DFT results

Cu2ZnO4 (I41/a), (001)-plane biaxial strain: +1.2%
functional: DFT-r2SCAN
E_strained − E_unstrained: 2.268 meV atom⁻¹
direction-averaged in-plane stress σ_ip (positive for tension): 3.100 GPa

Fr2TeCl6 (Fm-3m)
functional: CAM-B3LYP
theoretical lowest direct band-gap energy E_dir: 6.345 eV
median optical transition energy: 12.24 eV